Computed values

CrNi14Ga intermetallic (P4/mmm, no. 123), neutral Ni monovacancy (site 1 of 5), 32-atom simulation cell, with respect to the elemental phases | PET-OMat-S (machine-learned potential) | defect formation energy: 1.4 eV
Ni4AuAgIn6 (P2/m), neutral Ag-on-Ni antisite (site 3 of 4), 36-atom cell, from the pure elements | PBEsol | defect formation energy: 0.6 eV
Mo2Ge3 (molybdenum germanide) (C2/m, no. 12), neutral native Ge interstitial, in the molybdenum-rich limit, using a cell of 30 atoms | PBEsol | defect formation energy: 0.5 eV
BaMg2Sb2 (barium magnesium antimonide) (C2/c, no. 15), neutral Mg-on-Sb antisite, 40-atom simulation cell, with respect to the elemental phases | r2SCAN | defect formation energy: 3.8 eV
Ca2TiRh4As3 (calcium titanium rhodium arsenide) (P-4m2, no. 115), neutral native Ca interstitial, 30-atom simulation cell, with respect to the elemental phases | r2SCAN | defect formation energy: 3.1 eV
YAuBi2 (P4/mmm), neutral Bi vacancy, 32-atom cell, from the pure elements | r2SCAN+rVV10 | defect formation energy: 0.1 eV
La4IrSe2S (P2/m), neutral S-on-Se antisite (site 2 of 2), 32-atom cell, from the pure elements | PET-MAD-S 1.6 (machine-learned potential) | defect formation energy: -0.2 eV
Ba2BiNbO6 (R3), neutral Ba interstitial, 30-atom cell, from the pure elements | SCAN (remark: doubtful: it includes the strain energy of another functional's geometry) | defect formation energy: 1.6 eV
2H-niobium(IV) telluride, neutral Nb monovacancy, in the tellurium-rich limit, using a cell of 24 atoms | HSE06+D3(BJ) (remark: doubtful: it includes the strain energy of another functional's geometry) | defect formation energy: 1.5 eV
Sc3ZrPd12 (P4/mmm), neutral Zr-on-Pd antisite (site 2 of 5), 32-atom cell, from the pure elements | PET-OMAD-S (machine-learned potential) | defect formation energy: 1.7 eV
lithium chromium diphosphate (P21, no. 4), neutral Li monovacancy, 44-atom simulation cell, with respect to the elemental phases | r2SCAN+rVV10 (remark: doubtful: it includes the strain energy of another functional's geometry) | defect formation energy: 4.7 eV
In3AlP2As2 (C2, no. 5), neutral native In interstitial, 32-atom simulation cell, with respect to the elemental phases | r2SCAN+D3(BJ)-ATM (remark: doubtful) | defect formation energy: 4.0 eV
Ba7Al10 intermetallic (R-3m, no. 166), neutral Al monovacancy (site 2 of 3), in the barium-rich limit, using a cell of 34 atoms | r2SCAN | defect formation energy: 1.1 eV
Nb2Ni3Si (P63/mmc), neutral Nb vacancy, 36-atom cell, from the pure elements | MACE-MPA-0 (machine-learned potential) | defect formation energy: 2.2 eV
La8As5S3 (R-3m, no. 166), neutral native La interstitial, 32-atom simulation cell, with respect to the elemental phases | optB88-vdW (remark: doubtful: it includes the strain energy of another functional's geometry) | defect formation energy: 4.6 eV
MgZn3S2Se2 (P3m1, no. 156), neutral Se-on-S antisite (site 2 of 4), 64-atom simulation cell, with respect to the elemental phases | PBEsol | defect formation energy: 0.3 eV
YRh4Si2 (yttrium rhodium silicide) (P42/mnm, no. 136), neutral Rh-on-Si antisite, 28-atom simulation cell, with respect to the elemental phases | r2SCAN+SOC (remark: doubtful: it includes the strain energy of another functional's geometry) | defect formation energy: 2.8 eV
NbWMo2Si8 (I4/mmm), neutral Si vacancy (next to 4 Mo, 5 Si and 1 W), 24-atom cell, from the pure elements | PBEsol | defect formation energy: 3.4 eV
BaMn2Sn2 intermetallic (I4/mmm, no. 139), neutral interstitial He, 25-atom simulation cell, with respect to the elemental phases | LDA (remark: doubtful: it includes the strain energy of another functional's geometry) | defect formation energy: 1.5 eV
Pd6Ag5Sn intermetallic (P2/m, no. 10), neutral Pd-on-Ag antisite (next to 2 Ag, 8 Pd and 2 Sn), 24-atom simulation cell, with respect to the elemental phases | PET-OMat-S (machine-learned potential) | defect formation energy: 0.0 eV
La2CoCuC (lanthanum cobalt copper carbide) (P4/mmm, no. 123), neutral native Co interstitial, 30-atom simulation cell, with respect to the elemental phases | HSE06 (remark: doubtful: it includes the strain energy of another functional's geometry) | defect formation energy: 1.8 eV
Ti10ZnSb5 (C2), neutral Ti-on-Sb antisite (next to 10 Ti), 32-atom cell, from the pure elements | r2SCAN | defect formation energy: 2.0 eV
sodium thiocarbonate (C2/c, no. 15), neutral interstitial Li, 36-atom simulation cell, with respect to the elemental phases | HSE06 (remark: doubtful: it includes the strain energy of another functional's geometry) | defect formation energy: -0.4 eV
Mg7ZnO8 (P4/mmm), neutral O vacancy (site 3 of 4), 32-atom cell, from the pure elements | PBEsol+D3(BJ) (remark: doubtful: it includes the strain energy of another functional's geometry) | defect formation energy: 5.9 eV
Be2Zn4SSe5 (P3m1, no. 156), neutral S-on-Se antisite (site 5 of 5), 48-atom simulation cell, with respect to the elemental phases | HSE06 | defect formation energy: -0.1 eV
InAl3N3P (Pm), neutral Al vacancy (site 1 of 3), 32-atom cell, from the pure elements | PBEsol | defect formation energy: 6.0 eV
TaRu3 intermetallic (C2/m, no. 12), neutral Ru monovacancy (site 3 of 3), in the tantalum-rich limit, using a cell of 32 atoms | PBEsol | defect formation energy: 2.6 eV
In3Al3P5As (P1, no. 1), neutral P monovacancy (site 4 of 5), 24-atom simulation cell, with respect to the elemental phases | HSE06 (remark: doubtful: it includes the strain energy of another functional's geometry) | defect formation energy: 3.5 eV
InGa2P3 (indium gallium phosphide) (P2, no. 3), neutral P monovacancy (next to 3 Ga and 1 In), 24-atom simulation cell, with respect to the elemental phases | r2SCAN+rVV10 | defect formation energy: 3.0 eV
Cr5B2Ge (I4/mcm, no. 140), neutral B monovacancy, 32-atom simulation cell, with respect to the elemental phases | r2SCAN | defect formation energy: 2.3 eV
Bi3Se3O (P63/m), neutral Bi-on-Se antisite, 28-atom cell, from the pure elements | r2SCAN (remark: doubtful) | defect formation energy: 1.0 eV
Mn2Cr3AlS8 (R-3m), neutral Al-on-Mn antisite, 28-atom cell, from the pure elements | r2SCAN | defect formation energy: 0.3 eV